Ca$_3$S$_2$Te (space group P-3m1, trigonal), -2.25% (0001) biaxial strain by DD-r2SCANH → theoretical band gap 2.24 eV
Hf$_2$CS (space group R-3m, rhombohedral) by HSE06 → theoretical band gap 0.00 eV
SnSi$_5$ (space group I-4m2, tetragonal), +3% axial strain along [001] at fixed cross-section by GW (G₀W₀@HSE06) → theoretical band gap 0.91 eV
YPdP (space group P6$_3$/mmc, hexagonal), biaxially strained by +3% in the (0001) plane, cell otherwise fixed by OFR2 → theoretical band gap 0.00 eV
Sc$_3$RhNi$_2$ (space group P4/mmm, tetragonal) by r²SCAN → theoretical band gap 0.00 eV
PdSnS$_2$ (space group R-3m, rhombohedral) by WC → theoretical band gap 0.00 eV
antimony selenide bromide (space group Cmc2$_1$, orthorhombic) by DSH → theoretical band gap 1.47 eV; vs measured: SbSeBr (SbSI type, Pnma): band gap 1.84 eV
ordered SnSe$_{1.75}$S$_{0.25}$ (space group R3m, rhombohedral) by HSE06 → theoretical band gap 1.02 eV
SrMgZnAl (space group F-43m, cubic), under an applied pressure of 1.5 GPa by HSE06 → theoretical band gap 0.00 eV
RbGaGeBr$_6$ (space group P312, trigonal), constrained to the RbScGeBr$_6$ lattice by LAK → theoretical band gap 2.49 eV
Ca$_2$ZrTiO$_6$ (space group C2/m, monoclinic), constrained to the Sr$_2$ZrTiO$_6$ lattice by HSE06 → theoretical band gap 4.16 eV
Cs$_2$SnCl$_2$I$_2$ (space group I4/mmm, tetragonal), +1.6% (100) biaxial strain by TASK → theoretical band gap 2.50 eV; vs measured: unstrained Cs2SnCl2I2 (I4/mmm): band gap 2.62 eV
Hf2C (space group P-31m) by WC → theoretical band gap 0.00 eV
LaInSiSn (space group Pmmm, orthorhombic) by HSE06 → theoretical band gap 0.00 eV
AgSb (space group Fm-3m, cubic) by LAK → theoretical band gap 0.00 eV
MgRuGa (space group I4mm, tetragonal) by PBEsol+SOC → theoretical band gap 0.00 eV
ZrMoSe$_2$Te$_2$ (space group P3m1, trigonal) by LAK → theoretical band gap 0.00 eV
Zr$_2$NbRh (space group P4/mmm, tetragonal) by HSE06 → theoretical band gap 0.00 eV
AlGaB2Sb3As (space group Pm) by HSE06 → theoretical band gap 0.55 eV
Li3NbSe2Te2 (space group Cmm2) by HSE06 → theoretical band gap 2.49 eV
LaYCuZn (space group P4mm) by LAK → theoretical band gap 0.00 eV
TiRuAl$_2$ (space group F-43m, cubic), under an applied pressure of 12 GPa by B1WC → theoretical band gap 1.31 eV
Mg$_2$La$_2$Pd (space group I4/mmm, tetragonal), biaxially strained by +3% in the (001) plane, cell otherwise fixed by HSE06 → theoretical band gap 0.00 eV
zinc-blende CdSe (space group F-43m), +1.5% biaxial strain in the (111) plane by PBE0 → theoretical band gap 1.76 eV; vs measured: unstrained CdSe (zincblende, F-43m): band gap 1.7 eV (300 K)